Simulation summary

| crystal | space group | case | functional | remark | result |
|---|---|---|---|---|---|
| gaseous BH(OEt)⁻ | - | singlet, anion of: ethoxohydridoboron | ωB97X-D3(BJ) | - | distance from the boron centre to a ligand hydrogen atom 1.250 Å; r(B-O) 1.405 Å; angle H-B-O 104 ° |
| gaseous BH2Ph⁺ | - | doublet, cation of: phenylborane | ωB97X-D3(BJ) | - | distance from the boron centre to a ligand hydrogen atom 1.196 Å; distance from the boron centre to a ligand carbon atom 1.547 Å; angle C-B-H 119 °; H-B-H bond angle 121 ° |
| intermediate local minimum on the potential energy surface for the gas-phase addition MoOF4 + BH3 → MoH(BH2O)F4 | - | singlet, with both the old and the new bonds | ωB97X-D3(BJ) | - | length of the B–H bond that is cleaved in the reaction 1.31 Å; boron-hydrogen bond order from Mayer analysis for the bond that the reaction breaks 0.56; molybdenum–hydrogen distance for the bond that the reaction forms 1.93 Å; Mo–H Mayer BO (bond made in the reaction) 0.41; boron–oxygen distance for the bond that the reaction forms 1.54 Å; B–O Mayer BO (bond made in the reaction) 0.65 |
| gaseous BH2F | - | - | PBE0-D3(BJ) | - | d(B-H), centre to ligand 1.197 Å; d(B-F), centre to ligand 1.317 Å; intrinsic atomic orbital (IAO) charge of the central B atom 0.34 e; atoms-in-molecules (AIM) charge of the central B atom 2.10 e |
| BCl3 + SiH4 → BHCl2 + SiH3Cl (gas-phase ligand exchange) | - | - | ωB97X-D3(BJ) | - | B-H distance (new bond, first product) 1.19 Å; Mayer bond order of the new B-H bond in the first product 0.98; Hirshfeld atomic charge of boron in product 1 0.16 e; length of the newly formed Si–Cl bond in the second product 2.05 Å; Mayer bond order of the second product's new silicon–chlorine bond 1.13; Si Hirshfeld charge (product 2) 0.34 e |
| gaseous BH(NMe3) | - | name: hydrido(trimethylamine)boron | ωB97X-D3(BJ) | a ground state's spin is unsure | distance from the boron centre to a ligand hydrogen atom 1.236 Å; r(B-N) 1.658 Å; angle H-B-N 99 ° |
| the transition state of the gas-phase addition VOCl3 + BH3 → VH(BH2O)Cl3 | - | singlet path, step 2 of 2 | ωB97X-D3(BJ) | - | length of the B–H bond that is cleaved in the reaction 2.22 Å; boron-hydrogen bond order from Mayer analysis for the bond that the reaction breaks 0.06; vanadium–hydrogen distance for the bond that the reaction forms 1.56 Å; V–H Mayer BO (bond made in the reaction) 0.85; boron–oxygen distance for the bond that the reaction forms 1.38 Å; B–O Mayer BO (bond made in the reaction) 1.06 |
| TS of the addition reaction MoO2Cl2(g) + BH3(g) → MoH(O)(BH2O)Cl2(g) | - | singlet path, step 2 of 2 | ωB97X-D3(BJ) | - | length of the B–H bond that is cleaved in the reaction 2.22 Å; boron-hydrogen bond order from Mayer analysis for the bond that the reaction breaks 0.06; molybdenum–hydrogen distance for the bond that the reaction forms 1.69 Å; Mo–H Mayer BO (bond made in the reaction) 0.88; boron–oxygen distance for the bond that the reaction forms 1.38 Å; B–O Mayer BO (bond made in the reaction) 1.06 |
| gaseous BH3(AsH3) | - | - | PBE0-D3(BJ) | - | d(B-H), centre to ligand 1.206 Å; d(B-As), centre to ligand 2.051 Å; intrinsic atomic orbital (IAO) charge of the central B atom -0.63 e; atoms-in-molecules (AIM) charge of the central B atom 1.67 e |
| gaseous BH2Br | - | - | PBE0-D3(BJ) | - | B-H bond distance 1.19 Å; B-Br bond distance 1.89 Å |
| transition state of the gas-phase ligand exchange MoH2Cp2 + BCl3 → MoHCp2Cl + BHCl2 | - | singlet path | ωB97X-D3(BJ) | - | d(B–H) of the forming bond 1.21 Å; MBO of the forming B–H bond 0.79 |
| gaseous [BH2(NMe2)]2 | - | - | PBE0-D3(BJ) | - | d(B-H), centre to ligand 1.207 Å; d(B-N), centre to ligand 1.597 Å; intrinsic atomic orbital (IAO) charge of the central B atom -0.10 e; atoms-in-molecules (AIM) charge of the central B atom 1.97 e; through-space distance between the two central atoms 2.175 Å |
| gaseous BH2OH | - | - | PBE0-D3(BJ) | - | B-H bond distance 1.20 Å; B-O bond distance 1.35 Å; O-H bond distance 0.96 Å |
| gaseous BH2(nPr) | - | - | PBE0-D3(BJ) | - | d(B-H), centre to ligand 1.200 Å; d(B-C), centre to ligand 1.548 Å; intrinsic atomic orbital (IAO) charge of the central B atom 0.06 e; atoms-in-molecules (AIM) charge of the central B atom 1.93 e |
| the transition state of the gas-phase ligand exchange SiHCl3 + BCl3 → SiCl4 + BHCl2 | - | singlet path | ωB97X-D3(BJ) | - | d(B–H) of the forming bond 1.31 Å; MBO of the forming B–H bond 0.46 |
| gaseous BH2(CF3) | - | name: (trifluoromethyl)borane | ωB97X-D3(BJ) | - | distance from the boron centre to a ligand hydrogen atom 1.188 Å; r(B-C) 1.604 Å; angle C-B-H 118 °; H-B-H bond angle 123 ° |
| gaseous BH(OMe)2⁺ | - | doublet, cation of: dimethoxyborane | ωB97X-D3(BJ) | - | distance from the boron centre to a ligand hydrogen atom 1.187 Å; shortest central atom–ligand distance d(B–O) 1.306 Å; maximum centre-to-ligand B–O distance 1.481 Å; smallest ∠(H–B–O) 113 °; maximum bond angle θ(H-B-O) 133 °; O-B-O bond angle 113 ° |
| copper | Fm-3m | B_i-H_i defect pair, 108-site supercell | DFT (r2SCAN) | - | B–H interatomic distance (most energetically favourable geometry identified) 4.37 Å |
| gaseous BH2(NHMe) | - | - | PBE0-D3(BJ) | - | d(B-H), centre to ligand 1.196 Å; d(B-N), centre to ligand 1.383 Å; intrinsic atomic orbital (IAO) charge of the central B atom -0.02 e; atoms-in-molecules (AIM) charge of the central B atom 1.98 e |
| gaseous BH2(NH2) | - | - | PBE0-D3(BJ) | - | d(B-H), centre to ligand 1.196 Å; d(B-N), centre to ligand 1.385 Å; intrinsic atomic orbital (IAO) charge of the central B atom 0.01 e; atoms-in-molecules (AIM) charge of the central B atom 2.00 e |
| gaseous BH2(OEt)⁺ | - | doublet, cation of: ethoxyborane | ωB97X-D3(BJ) | - | distance from the boron centre to a ligand hydrogen atom 1.223 Å; r(B-O) 1.286 Å; H-B-H bond angle 116 °; angle H-B-O 122 ° |
| gaseous BH(CO)⁻ | - | doublet, anion of: carbonylhydridoboron | ωB97X-D3(BJ) | - | r(B-H) 1.180 Å; r(B-C) 1.370 Å; angle C-B-H 179 ° |
| TS of the addition reaction WOCl4(g) + BH3(g) → WH(BH2O)Cl4(g) | - | singlet path, step 1 of 2 | ωB97X-D3(BJ) | - | length of the B–H bond that is cleaved in the reaction 1.21 Å; boron-hydrogen bond order from Mayer analysis for the bond that the reaction breaks 0.90; tungsten–hydrogen distance for the bond that the reaction forms 2.80 Å; W–H Mayer BO (bond made in the reaction) 0.08; boron–oxygen distance for the bond that the reaction forms 1.85 Å; B–O Mayer BO (bond made in the reaction) 0.36 |
| gaseous BH(OMe) | - | name: hydrido(methoxo)boron | ωB97X-D3(BJ) | - | distance from the boron centre to a ligand hydrogen atom 1.202 Å; r(B-O) 1.328 Å; angle H-B-O 121 ° |
| addition WOCl4(g) + BH3(g) → WH(BH2O)Cl4(g) | - | - | ωB97X-D3(BJ) | a species has a lower, rearranged form | distance in the product between the formerly bonded B and H atoms 4.03 Å; Mayer bond index for the cleaved B-H bond in the product 0.00; distance between the newly bonded W and H atoms in the product 1.68 Å; Mayer bond order of the product's new tungsten–hydrogen bond 0.90; distance between the newly bonded B and O atoms in the product 1.36 Å; Mayer bond order of the product's new boron–oxygen bond 1.01 |
| gaseous BH2(tBu) | - | - | PBE0-D3(BJ) | - | d(B-H), centre to ligand 1.199 Å; d(B-C), centre to ligand 1.555 Å; intrinsic atomic orbital (IAO) charge of the central B atom 0.05 e; atoms-in-molecules (AIM) charge of the central B atom 1.91 e |
| gaseous BHFCl⁺ | - | doublet, cation of: chlorofluoroborane | ωB97X-D3(BJ) | - | r(B-H) 1.288 Å; r(B-F) 1.261 Å; r(B-Cl) 1.719 Å; angle Cl-B-F 140 °; angle Cl-B-H 92 °; angle F-B-H 128 ° |
| gaseous BH(NMe2)2⁺ | - | doublet, cation of: bis(dimethylamino)borane | ωB97X-D3(BJ) | - | distance from the boron centre to a ligand hydrogen atom 1.190 Å; shortest central atom–ligand distance d(B–N) 1.420 Å; maximum centre-to-ligand B–N distance 1.435 Å; smallest ∠(H–B–N) 118 °; maximum bond angle θ(H-B-N) 119 °; N-B-N bond angle 124 ° |
| BCl3 + AlH(CH3)2 → BHCl2 + Al(CH3)2Cl (gas-phase ligand exchange) | - | - | ωB97X-D3(BJ) | - | B-H distance (new bond, first product) 1.19 Å; Mayer bond order of the new B-H bond in the first product 0.98; Hirshfeld atomic charge of boron in product 1 0.16 e; length of the newly formed Al–Cl bond in the second product 2.11 Å; Mayer bond order of the second product's new aluminum–chlorine bond 1.14; Al Hirshfeld charge (product 2) 0.58 e |
| gaseous BH2(NMe2) | - | name: (dimethylamino)borane | ωB97X-D3(BJ) | - | distance from the boron centre to a ligand hydrogen atom 1.199 Å; r(B-N) 1.388 Å; H-B-H bond angle 122 °; angle H-B-N 119 ° |
| gaseous BH2(NEt2) | - | - | PBE0-D3(BJ) | - | d(B-H), centre to ligand 1.198 Å; d(B-N), centre to ligand 1.384 Å; intrinsic atomic orbital (IAO) charge of the central B atom -0.05 e; atoms-in-molecules (AIM) charge of the central B atom 1.97 e |
| gaseous BH2(OtBu) | - | name: (tert-butoxy)borane | ωB97X-D3(BJ) | - | distance from the boron centre to a ligand hydrogen atom 1.201 Å; r(B-O) 1.343 Å; H-B-H bond angle 121 °; smallest ∠(H–B–O) 116 °; maximum bond angle θ(H-B-O) 122 ° |